DFT results

formula, symmetry, system, method, remark, result
SnGeSe4, C2/m, -1.5% biaxial strain in the (100) plane, LDA, -, strain energy E_s 3.066 meV/atom; average in-plane stress (σ_xx + σ_yy)/2 (tensile > 0) -1.658 GPa
titanite-type CaGe2O5, "C2/c, No. 15", biaxially strained by +2% in the (001) plane, PBEsol, -, strain energy E_s 6.746 meV/atom; average in-plane stress (σ_xx + σ_yy)/2 (tensile > 0) 4.582 GPa
platinum pernitride (PtN2), "Pa-3, No. 205", "ε_[001] = +0.75%, uniaxial", PBEsol, -, strain energy E_s 1.191 meV/atom; uniaxial stress (tension positive) 5.466 GPa
anticotunnite lithia, -, +2.4% biaxial (001) strain at constant perpendicular cell length, PET-OMAD-S (machine-learned potential), -, strain energy E_s 5.153 meV/atom; average in-plane stress (σ_xx + σ_yy)/2 (tensile > 0) 4.317 GPa
cadmium sulphide (CdS), "P4_2/mnm, No. 136", "ε_[110] = -2.4%, uniaxial", PET-MAD-S 1.6 (machine-learned potential), -, strain energy E_s 1.727 meV/atom; uniaxial stress (tension positive) -0.879 GPa
GeSiC, "Imm2, No. 44", "ε_[100] = +3%, uniaxial", optB88-vdW, -, strain energy E_s 9.876 meV/atom; uniaxial stress (tension positive) 7.045 GPa
orthorhombic cadmium orthostannate, -, "ε_[001] = +2.25%, uniaxial", r²SCAN, -, strain energy E_s 4.117 meV/atom; uniaxial stress (tension positive) 4.557 GPa
t-zirconium dioxide, -, "+4.5% shear, axes [100] and [001]", PBEsol, -, strain energy E_s 2.173 meV/atom; shear stress 1.320 GPa
Cd2Ge2AsP3, "C2, No. 5", "uniaxial strain ∥ [100]: +2%, transverse dimensions constant", vdW-DF-cx, -, strain energy E_s 3.129 meV/atom; uniaxial stress (tension positive) 2.083 GPa
alpha-germanium monotelluride, -, biaxially strained by +1% in the (0001) plane, mBEEF, doubtful: the cell may not be fully relaxed, strain energy E_s 7.236 meV/atom; average in-plane stress (σ_xx + σ_yy)/2 (tensile > 0) 0.460 GPa
BiTaLi2O6, "R3, No. 146", biaxially strained by +0.5% in the (0001) plane, MACE-MPA-0 (machine-learned potential), -, strain energy E_s 0.337 meV/atom; average in-plane stress (σ_xx + σ_yy)/2 (tensile > 0) 0.911 GPa
BaNiF6, R-3m, +2% uniaxial strain along [1-100], r²SCAN, -, strain energy E_s 1.097 meV/atom; uniaxial stress (tension positive) 1.210 GPa
palmierite-type strontium orthovanadate, -, biaxially strained by -2.4% in the (0001) plane, PBEsol, -, strain energy E_s 6.963 meV/atom; average in-plane stress (σ_xx + σ_yy)/2 (tensile > 0) -3.512 GPa
Ga2Al5As2Sb5, R3m, +1.2% uniaxial strain along [0001], PBEsol, -, strain energy E_s 1.212 meV/atom; uniaxial stress (tension positive) 1.194 GPa
silicon dioxide (SiO2), "Cc, No. 9", biaxially strained by +0.8% in the (010) plane, MACE-MPA-0 (machine-learned potential), -, strain energy E_s 0.552 meV/atom; average in-plane stress (σ_xx + σ_yy)/2 (tensile > 0) 0.690 GPa
InGa5P3Sb3, P3m1, -1% biaxial strain in the (11-20) plane, PBEsol, -, strain energy E_s 1.678 meV/atom; average in-plane stress (σ_xx + σ_yy)/2 (tensile > 0) -1.024 GPa
zinc-blende BP, F-43m, +1.5% shear strain between [110] and [001], r²SCAN+D4, -, strain energy E_s 1.636 meV/atom; shear stress 3.043 GPa
PtSnS2Se2, "P-3m1, No. 164", biaxially strained by -1% in the (0001) plane, r²SCAN+D3(BJ), -, strain energy E_s 2.312 meV/atom; average in-plane stress (σ_xx + σ_yy)/2 (tensile > 0) -1.665 GPa
AcSBr, P4/nmm, "+2.4% uniaxial strain along [001], other dimensions held", r²SCAN+SOC, -, strain energy E_s 4.868 meV/atom; uniaxial stress (tension positive) 1.984 GPa
IGZO (InGaZnO4), "R3m, No. 160", biaxially strained by +2% in the (0001) plane, PBEsol, -, strain energy E_s 6.994 meV/atom; average in-plane stress (σ_xx + σ_yy)/2 (tensile > 0) 4.795 GPa
cristobalite-type aluminium phosphate, "I-4, No. 82", biaxially strained by -3% in the (001) plane, LDA, -, strain energy E_s 3.384 meV/atom; average in-plane stress (σ_xx + σ_yy)/2 (tensile > 0) -0.860 GPa
NbScSrBaO6, "Cm, No. 8", biaxially strained by -0.5% in the (001) plane, r²SCAN, -, strain energy E_s 0.663 meV/atom; average in-plane stress (σ_xx + σ_yy)/2 (tensile > 0) -1.567 GPa
Pd2ZrSr, "P4/mmm, No. 123", biaxially strained by -1.5% in the (001) plane, PET-OMAD-S (machine-learned potential), -, strain energy E_s 4.572 meV/atom; average in-plane stress (σ_xx + σ_yy)/2 (tensile > 0) -2.285 GPa
antifluorite magnesium silicide, -, +2% biaxial (001) strain at constant perpendicular cell length, PBEsol, -, strain energy E_s 7.265 meV/atom; average in-plane stress (σ_xx + σ_yy)/2 (tensile > 0) 2.656 GPa
Cu2AgI4, "P-42m, No. 111", biaxially strained by +1.2% in the (001) plane, PET-MAD-S 1.6 (machine-learned potential), -, strain energy E_s 0.786 meV/atom; average in-plane stress (σ_xx + σ_yy)/2 (tensile > 0) 0.324 GPa
double perovskite La2MgGeO6, -, "ε_[11-20] = +3%, uniaxial", PBEsol+D3(BJ), -, strain energy E_s 6.621 meV/atom; uniaxial stress (tension positive) 7.332 GPa
RbAuC2, P4/mmm, -3% uniaxial strain along [001], vdW-DF-cx, -, strain energy E_s 31.84 meV/atom; uniaxial stress (tension positive) -13.90 GPa
cadmium cyanamide (CdCN2), "R-3m, No. 166", +1.6% biaxial (11-20) strain at constant perpendicular cell length, r²SCAN, -, strain energy E_s 5.213 meV/atom; average in-plane stress (σ_xx + σ_yy)/2 (tensile > 0) 4.106 GPa
Zr2N2O, I4/mmm, "+1.6% biaxial strain in the (001) plane, other dimensions held", PBEsol, -, strain energy E_s 8.573 meV/atom; average in-plane stress (σ_xx + σ_yy)/2 (tensile > 0) 4.859 GPa
hexagonal perovskite barium nickelate, -, biaxially strained by +1.5% in the (10-10) plane, vdW-DF-C09, -, strain energy E_s 4.300 meV/atom; average in-plane stress (σ_xx + σ_yy)/2 (tensile > 0) 3.433 GPa
Zn2GeSiN4, "I-42m, No. 121", "uniaxial strain ∥ [001]: -3%, transverse dimensions constant", AM05, -, strain energy E_s 9.236 meV/atom; uniaxial stress (tension positive) -9.375 GPa
Al4AuPt5Ca2, "Cmmm, No. 65", "ε_[001] = +0.75%, uniaxial", WC, -, strain energy E_s 0.713 meV/atom; uniaxial stress (tension positive) 1.596 GPa